Q: What does DFT-PBEsol give for Pb2BiNbO6 (space group P4/mmm)?
A: The density of electronic states g(E) within roughly 0.2 eV on either side of the Fermi level is 0.190 states/eV per atom.

Task: estimate the DFT-r2SCAN result for C2 Si1 Ti1 (space group P3m1, no. 156) (remark: doubtful: it includes the strain energy of another functional's geometry).
Answer: E_form -0.27 eV/atom

Q: What does DFT-PBE give for Hg2 Te3 Zn1 (space group C2, no. 5) (remark: without LO-TO splitting)?
A: The ω_max(Γ) is 182 cm⁻¹.

Q: What does DFT (LDA) give for CdHg3Se4 (space group P-43m) (-0.5% biaxial strain in the (001) plane)?
A: The volume per atom is 27.9 Å³/atom.

Task: estimate the PET-OMAD-S (machine-learned potential) result for Cd1 Se1 Sn1 Te1 (space group P3m1, no. 156).
Answer: volume per atom 32.9 Å³/atom

Q: What does DFT-r2SCAN give for O8 Sn1 Ti3 (space group C2/m, no. 12)?
A: The density ρ is 4.964 g/cc, the ⟨d_NN⟩ is 1.965 Å, the cell parameter a is 9.276 Å, the lattice constant b is 6.049 Å, the c is 4.654 Å and the lattice angle β of the conventional cell is 90.04 deg.

Q: What does DFT-PBEsol give for MgZnO2 (space group Pmn21) (+0.5% biaxial strain in the (001) plane)?
A: The volume per atom is 12.4 Å³/atom.

Q: What does PBE+D3(BJ) give for Nb1 Pt1 Se2 Te2 (space group Pm, no. 6) (on the lattice of VPtSe2Te2)?
A: The ⟨d_NN⟩ is 2.628 Å and the average Nb-site bond length (6 nearest neighbors) is 2.695 Å.

Q: What does DFT-PBEsol give for manganese chromite (MnCr2O4) (space group F-43m, no. 216) (-1% biaxial strain in the (001) plane)?
A: The highest spin magnetic moment among all atomic sites is 3.786 μB, the strain energy is 1.449 meV per atom and the average of the two in-plane principal stresses (tension taken as positive) is -2.252 GPa.

Q: What does PET-MAD-S 1.6+D3(BJ) (machine-learned potential) give for dimagnesium carbide (Mg2C) (space group Fm-3m, no. 225) (-3.6% uniaxial strain along [001])?
A: The strain energy is 16.23 meV per atom and the uniaxial stress (tension positive) is -11.41 GPa.

Q: What does rSCAN give for Al1 In1 N4 Sc1 Y1 (space group Cm, no. 8) (-1.2% uniaxial strain along [001])?
A: The orientationally averaged effective hole mass (harmonic average) is 0.667 m₀.

Task: estimate the DFT-r2SCAN result for ordered Mg0.5Zn0.5Se0.25Te0.75 (space group Fmm2, no. 42).
Answer: volume per atom 29.3 Å³/atom

Q: What does vdW-DF-C09 give for Hf2SSe2Te (space group Cm) (remark: doubtful)?
A: The density of electronic states g(E) within roughly 0.2 eV on either side of the Fermi level is 0.085 states/eV per atom.

Task: estimate the DFT-r2SCAN result for Hg3Zn3SeTe5 (space group P3m1) (+0.5% biaxial strain in the (0001) plane).
Answer: volume per atom 31.2 Å³/atom

Q: What does GFN1-xTB (tight binding) give for ordered In0.5Al0.5P (space group P3m1, no. 156) (-1% biaxial strain in the (11-20) plane)?
A: The volume per atom is 23.5 Å³/atom.

Q: What does revPBE give for Bi1 Cd2 O6 Ta1 (space group R-3, no. 148) (-1% biaxial strain in the (0001) plane)?
A: The computed direct gap E_g,dir is 2.110 eV.